First-principles data

crystal	space group	case	theory	volume [Å³/atom]
MnGeBO$_{5}$	P-1	-	r2SCAN+U	9.3
Fe$_{8}$NbZr$_{3}$	P-4m2	-	r2SCAN+rVV10	14.5
CuSr$_{4}$O$_{5}$	P4$_{2}$/mmc	-	DFT (r2SCAN)	15.7
CuSeS$_{3}$	P2$_{1}$	-	r2SCAN+rVV10	20.0
CuTlSiTe$_{3}$	P222$_{1}$	-	r2SCAN+rVV10	28.7
Ga$_{2}$ZnSiAs$_{4}$	I-4	-	DFT (r2SCAN)	22.1
Zn$_{2}$Ag$_{2}$SiO$_{5}$	Pc	-	DFT (r2SCAN)	12.7
Cu$_{6}$Mo	P2$_{1}$/m	no spin	DFT (r2SCAN)	12.2
BiGaZrO5	Pbam	-	r2SCAN+rVV10	12.8
CdAs	Pbca	-	DFT (r2SCAN)	23.9
Ni$_{7}$Co$_{3}$	C2/m	-	DFT (r2SCAN)	10.6
Mo$_{2}$SrO$_{4}$	P-1	-	r2SCAN+rVV10	12.8
ZnAu$_{6}$Mn	C2/m	-	DFT (r2SCAN)	16.8
NiMg$_{3}$Sb	P2$_{1}$/m	-	r2SCAN+rVV10	20.4
LiMn2Ge	Fm-3m	-	DFT (r2SCAN)	14.0
InZn$_{2}$N	P1	-	DFT (r2SCAN)	15.3